formula & space group & theory & result \\
\hline
Sc6TaO12 & R-3 & DFT (r2SCAN) & Drude plasma energy ħΩ_p 0.92 eV; root-mean-square Fermi velocity 0.94 ×10⁵ m/s; bulk resistivity × electron mean free path 59.7 ×10⁻¹⁶ Ω m²; lowest Drude plasma frequency 0.88 eV; maximum Drude plasma frequency 0.94 eV; resistivity–mean free path product along the best axis 56.4 ×10⁻¹⁶ Ω m² \\
Cs$_2$MgU$_2$Te$_6$ & C2/m & r²SCAN+rVV10 & Drude plasma energy ħΩ_p 0.23 eV; root-mean-square Fermi velocity 0.92 ×10⁵ m/s; bulk resistivity × electron mean free path 964 ×10⁻¹⁶ Ω m²; lowest Drude plasma frequency 0.03 eV; maximum Drude plasma frequency 0.31 eV; resistivity–mean free path product along the best axis 538 ×10⁻¹⁶ Ω m² \\
FeNiPd & C2/m & DFT (r2SCAN) & Drude plasma energy ħΩ_p 5.63 eV; root-mean-square Fermi velocity 5.02 ×10⁵ m/s; bulk resistivity × electron mean free path 10.5 ×10⁻¹⁶ Ω m²; lowest Drude plasma frequency 5.35 eV; maximum Drude plasma frequency 6.08 eV; resistivity–mean free path product along the best axis 8.66 ×10⁻¹⁶ Ω m² \\
HfFe2Pd8 & C2/m & DFT (r2SCAN) & Drude plasma energy ħΩ_p 3.24 eV; root-mean-square Fermi velocity 3.34 ×10⁵ m/s; bulk resistivity × electron mean free path 18.6 ×10⁻¹⁶ Ω m²; lowest Drude plasma frequency 2.99 eV; maximum Drude plasma frequency 3.56 eV; resistivity–mean free path product along the best axis 16.3 ×10⁻¹⁶ Ω m² \\
AgNbS$_2$ & P6$_3$/mmc & DFT (r2SCAN) & Drude plasma energy ħΩ_p 0.87 eV; root-mean-square Fermi velocity 2.50 ×10⁵ m/s; bulk resistivity × electron mean free path 175 ×10⁻¹⁶ Ω m²; lowest Drude plasma frequency 0.82 eV; maximum Drude plasma frequency 0.90 eV; resistivity–mean free path product along the best axis 151 ×10⁻¹⁶ Ω m² \\
Sc4Mg5Ni2 & P2/m & DFT (r2SCAN) & Drude plasma energy ħΩ_p 3.33 eV; root-mean-square Fermi velocity 3.57 ×10⁵ m/s; bulk resistivity × electron mean free path 17.5 ×10⁻¹⁶ Ω m²; lowest Drude plasma frequency 2.99 eV; maximum Drude plasma frequency 3.69 eV; resistivity–mean free path product along the best axis 14.7 ×10⁻¹⁶ Ω m² \\
Hf$_2$Se$_3$ & C2/m & DFT (r2SCAN) & Drude plasma energy ħΩ_p 3.97 eV; root-mean-square Fermi velocity 5.65 ×10⁵ m/s; bulk resistivity × electron mean free path 18.8 ×10⁻¹⁶ Ω m²; lowest Drude plasma frequency 3.04 eV; maximum Drude plasma frequency 4.38 eV; resistivity–mean free path product along the best axis 16.3 ×10⁻¹⁶ Ω m² \\
Ag$_3$Br$_2$Cl$_2$ & P$\bar{1}$ & r²SCAN+rVV10 & Drude plasma energy ħΩ_p 2.22 eV; root-mean-square Fermi velocity 4.04 ×10⁵ m/s; bulk resistivity × electron mean free path 40.5 ×10⁻¹⁶ Ω m²; lowest Drude plasma frequency 0.33 eV; maximum Drude plasma frequency 3.65 eV; resistivity–mean free path product along the best axis 14.9 ×10⁻¹⁶ Ω m² \\
BaPd$_2$Ge & Pmmn & DFT (r2SCAN) & Drude plasma energy ħΩ_p 3.78 eV; root-mean-square Fermi velocity 6.06 ×10⁵ m/s; bulk resistivity × electron mean free path 23.6 ×10⁻¹⁶ Ω m²; lowest Drude plasma frequency 0.89 eV; maximum Drude plasma frequency 4.67 eV; resistivity–mean free path product along the best axis 15.5 ×10⁻¹⁶ Ω m² \\
Y$_2$FeSn$_6$ & Cmmm & DFT (r2SCAN) & Drude plasma energy ħΩ_p 3.53 eV; root-mean-square Fermi velocity 5.48 ×10⁵ m/s; bulk resistivity × electron mean free path 23.9 ×10⁻¹⁶ Ω m²; lowest Drude plasma frequency 2.27 eV; maximum Drude plasma frequency 4.27 eV; resistivity–mean free path product along the best axis 17.4 ×10⁻¹⁶ Ω m² \\
La$_4$MgPd & F$\bar{4}$3m & DFT (r2SCAN) & Drude plasma energy ħΩ_p 1.28 eV; root-mean-square Fermi velocity 1.41 ×10⁵ m/s; bulk resistivity × electron mean free path 45.9 ×10⁻¹⁶ Ω m² \\
RhIr$_5$Ga$_6$ & Cmmm & DFT (r2SCAN) & Drude plasma energy ħΩ_p 4.74 eV; root-mean-square Fermi velocity 6.31 ×10⁵ m/s; bulk resistivity × electron mean free path 17.6 ×10⁻¹⁶ Ω m²; lowest Drude plasma frequency 4.55 eV; maximum Drude plasma frequency 4.85 eV; resistivity–mean free path product along the best axis 16.4 ×10⁻¹⁶ Ω m² \\